Simulation summary

According to ωB97X-D3(BJ), gaseous InBr3(NCMe) (name: (acetonitrile)tribromoindium) has an In–Br distance (center to ligand) of 2.447 Å, an In–N separation of 2.296 Å, a θ(Br–In–Br) of 118 degrees and a ∠Br–In–N of 99 degrees.